First-principles data

Calculations on the etch step SF6(g) → 4 F (each on 3 Mo) + SF2 (on 2 Mo) (SF6 breaking its S-F bond) on pristine Mo(110) surface (simulation cell with a 1.12 nm² cross-section parallel to the surface) with r2SCAN+rVV10 yield a Bader charge on the reacting Mo atom in the transition state of 0.06 e, a Bader charge on the reacting S atom in the transition state of 3.73 e and a Bader charge on the reacting F atom in the transition state of -0.67 e.